Computed values

* RuNi2Ga3 (P4/mmm): HISS+SOC computed band gap 0.00 eV
* ScIn2AlN4 (P3m1), Zn substituting for Al, 1 in 4: DFT (PBEsol) (remark: doubtful: the moment doesn't fit the electron count, so bands are partly filled on this k-mesh) net spin moment of the cell 0.749 μB, largest spin moment on one atom 0.101 μB
* GeSi5 (C2), Bi substituting for Ge, 1 in 8: r2SCAN meta-GGA lattice constant a 12.31 Å, lattice constant b 5.482 Å, lattice constant c 7.783 Å, mean distance from the doped site to its 4 nearest neighbours 2.649 Å, change in volume per atom 1.211 %
* Ga4AlP3As2 (Cm), neutral Ga vacancy (site 4 of 4), 30-atom cell, from the pure elements: r2SCAN meta-GGA formation energy 4.69 eV
* Al3PO7 (R3m): rSCAN computed widest gap near the Fermi level 6.278 eV, computed gap between filled and empty levels 6.278 eV
* Y2Pd5Cu5 (Pmmm), Zr replacing Y (Zr_Y) (18-fold site), 1/4 substitution: r2SCAN+SOC density of states within about 0.4 eV of the Fermi level 0.373 states/eV per atom
* Y2AuZn7 (C222), Al substituting for Zn (site 2 of 5), 1 in 21: r2SCAN+rVV10 density of states within about 0.4 eV of the Fermi level 0.475 states/eV per atom
* ordered Hf0.75Zr0.25N (R3m), neutral Zr-site vacancy (V_Zr), calculated in a cell of 32 atoms: r2SCAN meta-GGA mean outward shift of the defect site's first shell of neighbours 0.122 Å, largest shift of a host atom 0.127 Å
* SrIn4Ga3 (P4/mmm), Li substituting for Ga (5-fold site), 1 in 12: r2SCAN+SOC density of states within about 0.4 eV of the Fermi level 0.300 states/eV per atom
* K4AgCl5 (I4): r2SCAN meta-GGA (remark: doubtful) hole mass (harmonic mean over directions) 2.002 m_e
* Hf4C3S (P63/mmc), neutral C-on-S antisite, 48-atom cell, from the pure elements: SCAN+rVV10 (remark: doubtful: it includes the strain energy of another functional's geometry) formation energy 2.78 eV
* La2Ni4GeP3 (Cmm2): r2SCAN meta-GGA density of states within about 0.4 eV of the Fermi level 0.507 states/eV per atom
* Sc6S5 (C2/m), (110) face, 10.3 Å slab: DFT (PBEsol) density of states within about 0.2 eV of the Fermi level 0.721 states/eV per atom
* Cd3S2Se (Immm), neutral O interstitial (O_i), 30-atom supercell, referenced to the pure elements: SevenNet-0 (machine-learned potential) formation energy -0.64 eV
* Sr3Mg4Y (P4/mmm): DFT (PBEsol) density of states within about 0.4 eV of the Fermi level 0.910 states/eV per atom
* beta′-molybdenum trioxide, Ge replacing Mo (Ge_Mo) (site 2 of 2), 1/8 substitution: DD-r2SCANH computed widest gap near the Fermi level 2.997 eV, computed gap between filled and empty levels 2.997 eV, net spin moment of the cell 2 μB, largest spin moment on one atom 0.828 μB [measured: undoped MoO3 (α, orthorhombic, Pnma): optical gap = 3.1 eV (powder, 298 K, approximate, UV-Vis diffuse reflectance)]